Within r2SCAN, with independent particles, In$_{2}$ZnAg$_{6}$ (space group #63) is found to have an extinction coefficient k of the film at 248 nm of 1.79 and an index of refraction of the film at 248 nm of 0.88.

SnLa$_{2}$Te (space group #15) was studied in Boltzmann equation in the hybrid HSE06 (remark: without scattering by electrons; metallic, and in good metals electrons carry most of the heat; the lattice part leaves out scattering by electrons, so may be too high), where its anisotropy factor κ$_{lat}$(max)/κ$_{lat}$(min) at T = 300 K from the BTE with the HSE06 hybrid functional equals 1.16, its HSE06-BTE phonon thermal conductivity at 300 K, minimised over all directions equals 12.14 W/(m K) and its average lattice thermal conductivity at 300 K (HSE06) equals 13.2 W/(m K).